First-principles data

DFT-r2SCAN gives the (111) surface of MgO (space group Fm-3m) (17.0 Å slab, with a stepped cut in a cell of 5.93 × 5.93 Å at 60°, on one of the slab's two faces, for the Mg atom 1.68 Å below the outermost atom) (remark: may depend on the slab's thickness) a net Bader charge of 1.68 e and a shortest magnesium-oxygen distance of 1.949 Å.

DFT-r2SCAN predicts that an In atom (bonded to 6 O; 3.27 Å from the defect) at interstitial H (charge +1; as a hydroxyl; nearest metals Ga at 2.4 Å, Ga at 2.5 Å, In at 2.6 Å, Ga at 2.9 Å and In at 3.3 Å) in amorphous In-Ga oxide (In:Ga = 1:2) (remark: not checked against measurements; a learned potential made the glass; includes a lasting rearrangement of the glass; without the cell's charged background, about 0.2 eV higher per unit of positive charge; with the core hole its sign may differ) has an In 1s binding energy shift in the initial-state approximation, relative to the In mean in the pristine film of -0.27 eV and an In 1s binding energy shift without final-state effects, relative to the same atom in the absence of the defect of -0.02 eV.